PBEsol predicts that orthorhombic TiPN₃ in #38 has a Debye temperature from elastic constants of 618.9 K.
PBE predicts that rhombohedral ordered Sn₀.₅Ge₀.₅Se₀.₅Te₀.₅ in #160 has a Debye temperature from elastic constants of 205.1 K.
PBE predicts that trigonal Sn₂AuRh in #164 has a Debye temperature from elastic constants of 214.9 K.
PBE predicts that hexagonal PtSb in #194 (constrained to the PtBi lattice) has a Debye temperature from elastic constants of 163.0 K.
PET-OMat-S (machine-learned potential) gives Al5P3As2 in R3m a Debye temperature from elastic constants of 461.1 K.
PET-OMat-S (machine-learned potential) gives tetragonal AlFe₂W in #139 (remark: doubtful) a Debye temperature from elastic constants of 312.9 K.
LDA predicts that trigonal Zn₂PI in #156 has a Debye temperature from elastic constants of 215.1 K.
r2SCAN gives tetragonal TaHfB₂ in #123 a Debye temperature from elastic constants of 470.0 K.
PBEsol gives tetragonal TcTlO₄ a Debye temperature from elastic constants of 155.9 K.
MACE-MPA-0 (machine-learned potential) predicts that monoclinic MoCrCN in #8 has a Debye temperature from elastic constants of 541.8 K.
PBEsol predicts that trigonal GaBAs₂ in #156 has a Debye temperature from elastic constants of 421.4 K.
PBEsol predicts that wurtzite AlN in P63mc has a Debye temperature from elastic constants of 914.6 K. In experiments on it, the Debye temperature is 988 K (300 K).
PBEsol predicts that trigonal ordered Mg₀.₂₅Cd₀.₅Zn₀.₂₅S in #156 has a Debye temperature from elastic constants of 260.0 K.
PBEsol gives hexagonal NbHfN₂ in #187 a Debye temperature from elastic constants of 583.8 K.
PBEsol gives cubic Ir₂P in #225 a Debye temperature from elastic constants of 350.9 K.
PBEsol gives tetragonal SrNa₄Se₂I₂ in #123 a Debye temperature from elastic constants of 133.8 K.
r2SCAN gives trigonal Se in #152 (remark: doubtful: it relaxed to a cell whose proportions differ from the given one's by over 8%) a Debye temperature from elastic constants of 142.3 K. In the lab, Se (P3121) shows a Debye temperature of 151.7 K (0 to 4.5 K, calorimetric).
PBE gives rhombohedral TaCo₃Li₂O₈ in #166 a Debye temperature from elastic constants of 505.3 K.
PBEsol gives AlB2-type ScB₂ in #191 a Debye temperature from elastic constants of 1121 K. Measurements on it find a Debye temperature of 550 K (calorimetric, low temperature, acoustic modes only convention, low-temperature heat capacity).
PBE predicts that orthorhombic CuScOSe in #25 has a Debye temperature from elastic constants of 377.0 K.
PBE predicts that CdZnTe2 in P3m1 has a Debye temperature from elastic constants of 173.9 K.
PET-OMat-S (machine-learned potential) gives In2PAs in Pm a Debye temperature from elastic constants of 260.8 K.
PBE predicts that cubic CoH in #225 has a Debye temperature from elastic constants of 680.1 K.
PBEsol gives hexagonal close-packed Al a Debye temperature from elastic constants of 376.6 K. Experimentally, Al (Fm-3m) has a Debye temperature of 398 K (representative value).
PET-MAD-S 1.6 (machine-learned potential) predicts that rhombohedral MgPd in #166 has a Debye temperature from elastic constants of 249.4 K.
AM05 predicts that trigonal AlGaInAs₃ in #156 has a Debye temperature from elastic constants of 308.3 K.
PBEsol predicts that L10 AuCu in P4/mmm has a Debye temperature from elastic constants of 219.0 K.
PBEsol predicts that monoclinic NaO₃Cl in #11 has a Debye temperature from elastic constants of 228.9 K. Measurements on NaO3Cl (cubic, P213) find a Debye temperature of 322.3 K (298 K, from elastic constants, Hill average of room-temperature constants, ultrasonic pulse).
PBEsol+D3(BJ) predicts that wurtzite GaN in P63mc has a Debye temperature from elastic constants of 598.0 K. As measured, GaN (P63mc) has a Debye temperature of 600 K (298 K).
PBEsol gives tetragonal Zr₂CO in #123 a Debye temperature from elastic constants of 634.3 K.
PET-OMat-S (machine-learned potential) gives Al8P3As5 in Amm2 a Debye temperature from elastic constants of 426.4 K.
LDA predicts that orthorhombic ordered Zr₀.₂₅Hf₀.₇₅O₂ in #65 has a Debye temperature from elastic constants of 504.3 K.